First-principles data

* α-Al2O3 (space group R-3c), Ge on Al's site next to interstitial O, charge 0, spin 1/2, about C1 symmetry, nucleus: Ge with 6 O at 1.83 to 2.03 Å, part of the defect, 2.77 Å from the atom with the most spin: hybrid DFT (HSE06) (remark: this charge is never the stable one) quadrupole coupling eQVzz/h of ⁷³Ge 32.0 MHz, field-gradient asymmetry η 0.84, net spin on the atom (in its Voronoi cell) -0.006 electrons, net s spin on the atom (in its PAW sphere) -0.003 electrons, net p spin on the atom (in its PAW sphere) -0.004 electrons, net d spin on the atom (in its PAW sphere) -0.001 electrons